DFT results

Q: What does HSE06 give for Na substituting for Si in Nb3Si2 [P4/mbm] (1 in 12)?
A: The electronic density of states near the Fermi level (within about 0.4 eV) is 0.397 states/eV per atom.

Task: estimate the r2SCAN result for a neutral Pd-on-In antisite (4-fold site) in Ba2Pd4ZnIn3 [C222] (30-atom cell).
Answer: electronic density of states near the Fermi level (within about 0.4 eV) 0.447 states/eV per atom

Q: What does WC give for the neutral Va_{V} defect (next to 4 Al and 10 V) in V3Al [Cmmm] (36-atom cell)?
A: The electronic density of states near the Fermi level (within about 0.4 eV) is 1.162 states/eV per atom.

Task: estimate the r2SCAN result for Pt2PdCu3 [P4/mmm].
Answer: electronic density of states near the Fermi level (within about 0.4 eV) 0.977 states/eV per atom

Q: What does PBEsol give for the Sb_{Al} defect in D03 triiron aluminide (1 in 8)?
A: The electronic density of states near the Fermi level (within about 0.4 eV) is 0.971 states/eV per atom, the spin polarisation near the Fermi level is -20.29 % and the maximum atom-resolved spin moment is 2.446 Bohr magnetons.

Task: estimate the HSE12s result for Ta7NbN8 [P-6m2].
Answer: electronic density of states near the Fermi level (within about 0.4 eV) 0.123 states/eV per atom and alloy formation enthalpy from the P63/mmc parent compounds NbN and TaN -2.684 meV/atom

Task: estimate the PBEsol result for HfZr2N [Cmc21].
Answer: electronic density of states near the Fermi level (within about 0.4 eV) 0.662 states/eV per atom

Task: estimate the HSE12s result for PtCu5Zn6 [Immm].
Answer: electronic density of states near the Fermi level (within about 0.4 eV) 0.215 states/eV per atom

Task: estimate the LDA result for the neutral Va_{Te} defect (site 1 of 3) in Sc5SbTe5 [P-1] (33-atom cell).
Answer: electronic density of states near the Fermi level (within about 0.4 eV) 0.608 states/eV per atom

Q: What does r2SCAN give for Hf2CuGa [Fm-3m]?
A: The electronic density of states near the Fermi level (within about 0.4 eV) is 0.448 states/eV per atom.

Task: estimate the HSEsol result for Ta5Nb6Pd [Immm].
Answer: electronic density of states near the Fermi level (within about 0.4 eV) 0.800 states/eV per atom

Q: What does PBEsol give for the neutral Va_{Cu} defect (9-fold site) in La3Cu4Zn7 [C2/m] (28-atom cell) (remark: doubtful: it relaxed to a cell whose proportions differ from the given one's by over 8%)?
A: The electronic density of states near the Fermi level (within about 0.4 eV) is 0.592 states/eV per atom.

Q: What does r2SCAN give for the Pb_{Sn} defect (next to 4 Sn and 2 Te) in Sn3Te [P4/mmm] (1 in 24)?
A: The electronic density of states near the Fermi level (within about 0.4 eV) is 0.412 states/eV per atom.

Task: estimate the HSE03 result for the In_{Fe} defect in FePt2Ni [P4/mmm] (1 in 8).
Answer: electronic density of states near the Fermi level (within about 0.4 eV) 0.291 states/eV per atom, spin polarisation near the Fermi level -32.07 %, total magnetization of the cell 38.93 Bohr magnetons and maximum atom-resolved spin moment 3.716 Bohr magnetons

Q: What does r2SCAN give for Pd10Au2SbAs [I4/mmm]?
A: The electronic density of states near the Fermi level (within about 0.4 eV) is 0.487 states/eV per atom and the alloy formation enthalpy from the P4/mmm parent compounds Pd5AuAs and Pd5AuSb is 7.626 meV/atom.

Task: estimate the WC result for the neutral Zr_{In} defect in Zr8In2C3N3 [P-3m1] (48-atom cell).
Answer: electronic density of states near the Fermi level (within about 0.4 eV) 0.360 states/eV per atom

Q: What does r2SCAN+SOC give for La2AuAl7 [P4mm]?
A: The electronic density of states near the Fermi level (within about 0.4 eV) is 0.345 states/eV per atom.

Q: What does PBEsol give for the Au_{Ag} defect in Sc3AgIn2 [P-3m1] (1 in 6)?
A: The electronic density of states near the Fermi level (within about 0.4 eV) is 0.833 states/eV per atom.

Task: estimate the HSE06 result for the Ag_{Zn} defect (next to 4 Nb and 8 Zn) in ZrNbZn6 [P4/mmm] (1 in 24).
Answer: electronic density of states near the Fermi level (within about 0.4 eV) 0.410 states/eV per atom

Q: What does r2SCAN give for a neutral Li interstitial in In5GaN4As2 [Cm] (24-atom cell)?
A: The electronic density of states near the Fermi level (within about 0.4 eV) is 0.091 states/eV per atom.

Task: estimate the r2SCAN+SOC result for the neutral Ar_{i} defect in Ba2Sr2Pd [P4/mmm] (30-atom cell).
Answer: electronic density of states near the Fermi level (within about 0.4 eV) 0.816 states/eV per atom

Task: estimate the r2SCAN+D3(BJ)-ATM result for the S_{C} defect in Ta2CN [P-6m2] (1 in 8).
Answer: electronic density of states near the Fermi level (within about 0.4 eV) 0.426 states/eV per atom

Task: estimate the PBEsol result for Ag substituting for Au in La2Ni4AuSb3 [P-4m2] (1 in 4).
Answer: electronic density of states near the Fermi level (within about 0.4 eV) 0.584 states/eV per atom

Q: What does r2SCAN give for Sr2Ag3Zn4Sn [C222]?
A: The electronic density of states near the Fermi level (within about 0.4 eV) is 0.432 states/eV per atom.

Task: estimate the HSE06 result for Au2Zn2Al [P2/c].
Answer: electronic density of states near the Fermi level (within about 0.4 eV) 0.244 states/eV per atom

Task: estimate the r2SCAN result for the Sb_{Bi} defect in Ti6ZnBi [P-6m2] (1 in 6) (remark: doubtful: the average over energy may be far from the value at the Fermi level itself, and can even change the other way).
Answer: electronic density of states near the Fermi level (within about 0.4 eV) 1.083 states/eV per atom

Task: estimate the r2SCAN+SOC result for Sn substituting for In (8-fold site) in InAlAs2 [Amm2] (1 in 12).
Answer: electronic density of states near the Fermi level (within about 0.4 eV) 0.313 states/eV per atom

Task: estimate the r2SCAN+SOC result for a neutral Si vacancy (9-fold site) in Zr4NiSi4 [C2/m] (27-atom cell) (remark: doubtful: the average over energy may be far from the value at the Fermi level itself, and can even change the other way).
Answer: electronic density of states near the Fermi level (within about 0.4 eV) 0.545 states/eV per atom

Q: What does HSE06 give for the Mn_{Cr} defect (next to 8 Cr) in V3Cr4 [R-3] (1 in 16)?
A: The electronic density of states near the Fermi level (within about 0.4 eV) is 0.572 states/eV per atom.

Task: estimate the WC result for Co5Cu2Al7 [P4/mmm].
Answer: electronic density of states near the Fermi level (within about 0.4 eV) 0.419 states/eV per atom

Q: What does HSE06 give for the Ga_{Au} defect in fluorite-type gold dialuminide (7.69% Ga)?
A: The electronic density of states near the Fermi level (within about 0.4 eV) is 0.238 states/eV per atom.

Task: estimate the r2SCAN result for the Bi_{Cd} defect in NaCl-type cadmium(II) selenide (1 in 16).
Answer: electronic density of states near the Fermi level (within about 0.4 eV) 0.091 states/eV per atom